| crystal | space group | case | functional | remark | substitution energy [eV] |
|---|---|---|---|---|---|
| monoclinic BaCoSO | P2₁/m | substitutional La impurity at the Ba site (La_Ba), on 1 of 8 sublattice sites | PBEsol | doubtful | -0.81 |
| monoclinic HfTiSe₃Te | P2₁/m | substitutional Ta impurity at the Ti site (Ta_Ti), on 1 of 4 sublattice sites | vdW-DF-cx | doubtful: it includes the strain energy of another functional's geometry | 1.29 |
| triclinic Mg₃Cd₄S₄Se₃ | P1 | substitutional P impurity at the S site (P_S) (next to 1 Cd and 3 Mg), on 1 of 8 sublattice sites | r²SCAN | - | 3.22 |
| trigonal TlSnGaF₆ | P3 | substitutional Pb impurity at the Sn site (Pb_Sn), on 1 of 6 sublattice sites | r2SCAN+rVV10 | doubtful: it includes the strain energy of another functional's geometry | -0.65 |
| La2Cu2O5 | Pbam | Hf substituting for Cu, 1 in 8 | AM05 | doubtful: it includes the strain energy of another functional's geometry | -6.70 |
| rhombohedral CaPtF₆ | R-3 | substitutional Lu impurity at the Ca site (Lu_Ca), on 1 of 4 sublattice sites | WC | - | -0.64 |
| cubic Pt₃In₇ | Im-3m | substitutional Mn impurity at the Pt site (Mn_Pt), on 1 of 12 sublattice sites | MACE-MPA-0 (machine-learned potential) | - | 1.92 |
| trigonal CaMgZn₂Al₂ | P-3m1 | substitutional Hg impurity at the Zn site (Hg_Zn), on 1 of 12 sublattice sites | r2SCAN+SOC | - | -0.34 |
| trigonal TaMoAs₂ | P-3m1 | substitutional Nb impurity at the Mo site (Nb_Mo), on 1 of 9 sublattice sites | r2SCAN+SOC | doubtful: it includes the strain energy of another functional's geometry | -1.08 |
| damiaoite (PtIn₂) | - | substitutional Hg impurity at the In site (Hg_In), on 1 of 16 sublattice sites | r2SCAN+SOC | - | 0.77 |
| L12 TaRh₃ | - | substitutional Ru impurity at the Ta site (Ru_Ta), on 1 of 8 sublattice sites | r2SCAN+SOC | - | 3.44 |
| rhombohedral YB | R-3m | substitutional Cl impurity at the B site (Cl_B), on 1 of 14 sublattice sites | HSE06 | - | 1.04 |
| tetragonal MgTiCu₄In₂ | P4/mmm | substitutional Sc impurity at the Ti site (Sc_Ti), on 1 of 4 sublattice sites | PET-OMAD-S (machine-learned potential) | - | -0.73 |
| NbCo2 | Fd-3m | Na substituting for Nb, 1 in 8 | PET-OMat-S (machine-learned potential) | - | 2.32 |
| orthorhombic Mg₂TiSiN₄ | Pmn2₁ | substitutional As impurity at the N site (As_N) (site 1 of 3), on 1 of 16 sublattice sites | SCAN | doubtful: it includes the strain energy of another functional's geometry | 4.40 |
| trigonal V₂W₃C₂N₃ | P3m1 | substitutional Mo impurity at the W site (Mo_W) (site 3 of 3), on 1 of 12 sublattice sites | HSE06 | - | -0.24 |
| monoclinic Ga₂Al₃O₈ | C2/m | substitutional N impurity at the O site (N_O) (site 1 of 3), on 1 of 16 sublattice sites | r²SCAN | - | 5.74 |
| trigonal Mg₃Cd₃S₄Te₂ | P3m1 | substitutional Bi impurity at the Te site (Bi_Te) (next to 1 Cd and 3 Mg), on 1 of 8 sublattice sites | LDA | doubtful: it includes the strain energy of another functional's geometry | 2.11 |
| MoAl12 | Im-3 | V substituting for Mo, 1 in 4 | vdW-DF2 | doubtful: it includes the strain energy of another functional's geometry | 0.46 |
| tetragonal Y₃Pd₂Zn | P4/mmm | substitutional Li impurity at the Pd site (Li_Pd), on 1 of 8 sublattice sites | AM05 | doubtful: it includes the strain energy of another functional's geometry | 1.67 |
| monoclinic Hf₂V₂C₃ | C2/m | substitutional Y impurity at the Hf site (Y_Hf), on 1 of 10 sublattice sites | r²SCAN | - | 1.36 |
| hexagonal NbSe₂ | P-6m2 | substitutional La impurity at the Nb site (La_Nb) (site 1 of 3), on 1 of 12 sublattice sites | HSE06+D3(BJ) | - | 0.65 |
| orthorhombic La₂TiIr₄Ge₃ | C222 | substitutional Co impurity at the Ir site (Co_Ir) (site 1 of 3), on 1 of 12 sublattice sites | r²SCAN | - | 1.03 |
| Y2Ir3Si5 | C2/c | Al substituting for Si (site 1 of 3), 1 in 20 | PBEsol | - | 0.42 |
| tetragonal Zr₂AuAg | I4/mmm | substitutional Cd impurity at the Ag site (Cd_Ag), on 1 of 8 sublattice sites | r²SCAN | - | -0.16 |
| orthorhombic Y₄S₃O₄ | Amm2 | substitutional N impurity at the O site (N_O) (site 2 of 3), on 1 of 12 sublattice sites | HSE06 | doubtful: it includes the strain energy of another functional's geometry | 6.24 |
| stannite-type Ag₂ZnSnS₄ | - | substitutional Au impurity at the Ag site (Au_Ag), on 1 of 8 sublattice sites | rMS-RPBEl | doubtful: it includes the strain energy of another functional's geometry | 0.52 |
| cubic IrSbTe | P2₁3 | substitutional Si impurity at the Sb site (Si_Sb), on 1 of 8 sublattice sites | HSE06 | doubtful: it includes the strain energy of another functional's geometry | 1.23 |
| orthorhombic HgZn₂O₃ | Fdd2 | substitutional In impurity at the Zn site (In_Zn) (site 1 of 3), on 1 of 8 sublattice sites | r2SCAN+D3(BJ)-ATM | - | -0.31 |
| rhombohedral Ni₃C | - | substitutional Be impurity at the Ni site (Be_Ni), on 1 of 24 sublattice sites | SevenNet-0 (machine-learned potential) | - | 0.02 |
| orthorhombic Sc₂Pd₅Al | Pbam | substitutional W impurity at the Sc site (W_Sc), on 1 of 8 sublattice sites | r²SCAN | - | 4.58 |
| cubic Au₄GeSb₃ | Pm-3m | substitutional In impurity at the Au site (In_Au) (next to 6 Sb), on 1 of 16 sublattice sites | r2SCAN+rVV10 | - | 0.03 |